DFT results

Compound; Space group; Case; Functional; Result
AuNbTi; P4/nmm, No. 129; -; SCAN+rVV10; density of electronic states g(E) within roughly 0.2 eV on either side of the Fermi level 0.833 states/eV per atom
InV₂; I4/mmm, No. 139; -3% biaxial strain in the (001) plane, other dimensions held; N12; "density of electronic states g(E) within roughly 0.2 eV on either side of the Fermi level 0.668 states/eV per atom; average band velocity magnitude at EF 3.621 10⁵ m/s; ΔE vs. the undeformed cell 34.07 meV atom⁻¹; mean in-plane normal stress in the tension-positive convention -11.95 GPa"